DFT results

- orthorhombic IrHfSi [Pnma]: PET-OMAD-S (machine-learned potential) modulus of rigidity (Hill average) 95.64 GPa, E<sub>Hill</sub> 247.8 GPa, highest phonon frequency at q = 0 for the cell used in the calculation 392.5 cm⁻¹, Poisson's ratio ν<sub>H</sub> in the Hill approximation 0.295, longitudinal sound speed in the polycrystalline material 4.810 km/s, polycrystalline shear wave velocity 2.592 km/s
- CsRbMgCdSb2 [Pmm2], 1 + 1 superlattice: r²SCAN+rVV10 cell volume per atom 34.9 Å³/atom
- rhombohedral CrCu<sub>2</sub>SbTe<sub>4</sub> [R-3m], 2:2 superlattice: DFT-PBEsol largest atomic spin magnetic moment 3.149 μB
- ordered Ba0.5Ca0.5O2 [#67], 2 + 2 superlattice: DFT-HSE06 calculated bandgap energy 4.08 eV
- CoRu2Sb [P4/mmm]: DFT (LDA) (remark: not the ground state) magnetization M 0.31 Bohr magnetons per atom
- trigonal Ag<sub>2</sub>CaSrAs<sub>2</sub> [P-3m1]: TASK m<sub>e</sub>* 0.06 m0
- Mn2Co4AlGe [P4/nmm], 2 + 2 superlattice: PET-OMat-S (machine-learned potential) ΔE<sub>f</sub> -0.33 eV/atom
- trigonal Cu<sub>4</sub>YLaLi<sub>2</sub>P<sub>4</sub> [P-3m1], 1:1 superlattice: PET-MAD-S 1.6 (machine-learned potential) elastic tensor component C<sub>44</sub> 43.91 GPa, Poisson's ratio ν<sub>H</sub> in the Hill approximation 0.264, longitudinal sound speed in the polycrystalline material 5.334 km/s, polycrystalline shear wave velocity 3.023 km/s, Debye temperature from elastic constants 400.8 K